Computed values

non-crystalline In–Ga–Zn oxide with [In]:[Ga]:[Zn] = 2:1:2, In atom (bonded to 5 O at 2.11 to 2.38 Å), quenched structure 4, no defects by r²SCAN with semicore states (remark: such values missed their lab check, which had only other elements; a learned potential made the glass) -> quadrupole coupling C_Q of ¹¹⁵In -231 MHz